Computed values

r²SCAN predicts that AlAg2O4 (space group I41/a, tetragonal) has an atomic volume of 11.2 A^3/atom.
PET-OMat-S (machine-learned potential) predicts that Bi3Ca7O2 (space group I4/mmm, tetragonal) (ε_biax = +0.8% in the (001) plane) has an atomic volume of 25.9 A^3/atom.
r²SCAN gives SnHg2SiP4 (space group Ama2, orthorhombic) an atomic volume of 23.4 A^3/atom.
PBEsol gives NbLuSe4 (space group C2/c, monoclinic) (ε_biax = -0.5% in the (001) plane) an atomic volume of 23.1 A^3/atom.
r²SCAN predicts that Mo2As3 (space group C2/m, monoclinic) has an atomic volume of 17.4 A^3/atom.
r2SCAN+D3(BJ) predicts that C6H12AgN2O8 (space group P-1, triclinic) (ε_biax = +2.4% in the (001) plane) has an atomic volume of 9.2 A^3/atom.
LDA predicts that MgNb2S4 (space group Imm2) (at 4 GPa) has an atomic volume of 17.1 A^3/atom.
PBEsol gives Co2Ag2Ir3 (space group Cm) an atomic volume of 13.8 A^3/atom.
MACE-MPA-0 (machine-learned potential) predicts that CoIr6Si7 (space group P4/mmm, tetragonal) has an atomic volume of 12.9 A^3/atom.
WC predicts that Au2LaGeSb (space group P4/nmm, tetragonal) has an atomic volume of 23.0 A^3/atom.
HSE06+D3 predicts that C2H4N2Se2 (space group P21/c) has an atomic volume of 13.9 A^3/atom.
HSE06 predicts that CsYO2 (space group P63/mmc, hexagonal) has an atomic volume of 20.5 A^3/atom.
MACE-MPA-0+D3(BJ) (machine-learned potential) predicts that PtSrO3 (space group Cmcm, orthorhombic) has an atomic volume of 12.5 A^3/atom.
rev-vdW-DF2 gives VWS4 (space group Cmm2, orthorhombic) an atomic volume of 17.6 A^3/atom.
MACE-MPA-0 (machine-learned potential) predicts that NaBaHfNbO6 (space group F-43m) has an atomic volume of 13.9 A^3/atom.
HSEsol predicts that AlIrNbLi (space group P-42m, tetragonal) (ε_biax = +1.6% in the (100) plane) has an atomic volume of 14.6 A^3/atom.
PBEsol gives CuZn7 (space group Fmmm, orthorhombic) an atomic volume of 13.6 A^3/atom.
r2SCAN+SOC predicts that ZnAg2BaSi (space group Imm2, orthorhombic) has an atomic volume of 22.6 A^3/atom.
PET-OMat-S (machine-learned potential) gives TaLuSe4 (space group P2/c, monoclinic) an atomic volume of 24.8 A^3/atom.
MACE-MPA-0 (machine-learned potential) gives Zr6TiY (space group P-6m2, hexagonal) an atomic volume of 23.3 A^3/atom.
LDA gives Mo2TaSe2Te4 (space group P3m1, trigonal) an atomic volume of 23.4 A^3/atom.
r²SCAN predicts that GaFeO4 (space group P21/c, monoclinic) (remark: not the ground state) has an atomic volume of 9.5 A^3/atom.
GFN1-xTB (tight binding) predicts that SnPb4Se2Te3 (space group R3m, rhombohedral) (at p = 1 GPa) has an atomic volume of 27.2 A^3/atom.
optPBE-vdW gives Sr4Sn3Si (space group Pmm2) an atomic volume of 33.5 A^3/atom.